DFT (r2SCAN) predicts that the Ge_Pt–Pt_Ge double antisite in orthorhombic platinum digermanide (PtGe₂) (Pnnm, orthorhombic) (charge: 0) has a swap energy ΔE_swap for two nearby atoms of 2.20 eV.

DFT (r2SCAN) gives the Ag_F–F_Ag double antisite in anti-CdI2-type silver subfluoride (charge: 0) a swap energy ΔE_swap for two nearby atoms of 1.50 eV.

DFT (r2SCAN) predicts that Mg and Sn on each other's sites in antifluorite Mg2Sn (Fm-3m) (charge: 0) has a swap energy ΔE_swap for two nearby atoms of 3.30 eV.

r²SCAN+rVV10 predicts that Cd and Te on each other's sites in Cd4Te3Se (Pmm2) (charge: 0) (remark: ends as another defect, in which an exchanged atom lies far from the site that it was given) has a swap energy ΔE_swap for two nearby atoms of 2.08 eV.

r²SCAN+rVV10 predicts that the N_O–O_N double antisite in triclinic C₂H₅KN₃O₄PS (P-1, triclinic) (charge: 0) has a swap energy ΔE_swap for two nearby atoms of 0.63 eV.

r²SCAN+rVV10 predicts that the Te_Zn–Zn_Te double antisite in tetragonal ordered ZnTe₀.₅Se₀.₅ (P-4m2, tetragonal) (charge: 0) (remark: ends as another defect, in which an exchanged atom lies far from the site that it was given) has a swap energy ΔE_swap for two nearby atoms of 4.55 eV.

r²SCAN+rVV10 gives the Bi_Ho–Ho_Bi double antisite in rhombohedral K₄Ho₃BiTe₈ (R-3m, rhombohedral) (charge: 0) a swap energy ΔE_swap for two nearby atoms of -0.02 eV.

DFT (r2SCAN) gives the Ag_Pd–Pd_Ag double antisite in orthorhombic Y₆Pd₂Ag (Immm, orthorhombic) (charge: 0) a swap energy ΔE_swap for two nearby atoms of 0.40 eV.